| formula | symmetry | method | remark | heat of formation [eV per atom] | experiment |
|---|---|---|---|---|---|
| trigonal Ge₂NbSb | P3m1 | DFT-LDA | doubtful: it includes the strain energy of another functional's geometry | 0.27 | - |
| Sn3Zr2TiO9 | Amm2 | WC | doubtful: it includes the strain energy of another functional's geometry | -2.44 | - |
| orthorhombic AgAl₄Cu₂Ni | Pmmm | DFT (PBE) | - | -0.23 | - |
| monoclinic AsIn₃NP | Pm | rSCAN | doubtful: it includes the strain energy of another functional's geometry | -0.13 | - |
| CrCuTe2 | P4/mmm | DFT (PBE) | doubtful: it includes the strain energy of another functional's geometry | 0.05 | - |
| orthorhombic PbSeTeZn | Fmmm | PET-OMat-S (machine-learned potential) | - | -0.09 | - |
| hexagonal Co₁₂Mo₂NbTa | P6̄m2 | PET-OMat-S (machine-learned potential) | - | -0.14 | - |
| hexagonal Mo₃NbS₈ | P6̄m2 | DFT-LDA | doubtful: it includes the strain energy of another functional's geometry | -1.22 | - |
| monoclinic As₂Nb₃P₂Ta | Cm | PET-OMat-S (machine-learned potential) | - | -0.79 | - |
| CuGaSe2 | P3m1 | WC | doubtful: it includes the strain energy of another functional's geometry | -0.32 | CuGaSe2 (I-42d): formation enthalpy -316.6 kJ/mol |
| tetragonal H₂LiZn | P4/mmm | DFT-LDA | doubtful: it includes the strain energy of another functional's geometry | -0.11 | - |
| monoclinic Fe₂OS | C2/m | DFT (PBE) | doubtful: it includes the strain energy of another functional's geometry | -0.48 | - |
| cubic CuGaIn₄S₈ | F4̄3m | rev-vdW-DF2 | doubtful: it includes the strain energy of another functional's geometry | -0.65 | - |
| AuGaSTe | R3m | PET-OMAD-S (machine-learned potential) | - | -0.19 | - |
| orthorhombic AsCaIMg | Pmm2 | DFT (PBE) | - | -0.92 | - |
| HfZrTaNb2N5 | Imm2 | DFT (PBE) | - | -1.29 | - |
| monoclinic CuGaO₈W₂ | P2 | DFT (PBEsol) | - | -1.91 | - |
| 1144-type As₄CaFe₄Rb | - | DFT (PBE) | - | -0.41 | - |
| CsNbS3 | Pm-3m | SevenNet-0 (machine-learned potential) | - | -0.87 | - |
| rhombohedral B₄Si | R3̄m | PET-OMat-S (machine-learned potential) | - | 0.25 | formation enthalpy -86.56 kJ/mol (298 K) |
| SnGe | P63/mmc | r2SCAN meta-GGA | doubtful: it includes the strain energy of another functional's geometry | 0.30 | - |
| InGa5P6 | R3 | PBEsol+D3 | doubtful: it includes the strain energy of another functional's geometry | -0.35 | - |
| tetragonal AlLa₂MnO₆ | P4/mmm | DFT-LDA | - | -3.32 | - |
| orthorhombic C₄GeSi₃ | Pmm2 | rev-vdW-DF2 | - | 0.53 | - |
| rhombohedral BaSnTe₂ | R3̄m | DFT (PBEsol) | - | -0.96 | - |
| orthorhombic GeHfO₈Zr₂ | Pmm2 | DFT (PBE) | - | -2.81 | - |
| tetragonal MgO₃Ti | I4/mcm | DFT (PBE) | doubtful | -2.70 | MgO3Ti (geikielite, rhombohedral, R-3): formation enthalpy -1573 kJ/mol, or -3.2601 eV/atom (298 K) |
| hexagonal Al₆HfV₆ | P6/mmm | DFT (PBE) | - | -0.15 | - |
| rhombohedral Mn₂O₈Sr₃ | R3̄m | DFT (PBEsol) | - | -2.39 | - |
| trigonal AsGaP₂Sb₂ | P3m1 | MACE-MPA-0 (machine-learned potential) | - | 0.04 | - |
| GaGe2SbTe5 | P3m1 | LAK | doubtful: it includes the strain energy of another functional's geometry | 0.02 | - |
| monoclinic BrPRu₂S₂ | P2₁ | DFT (PBE) | doubtful: it includes the strain energy of another functional's geometry | -0.34 | - |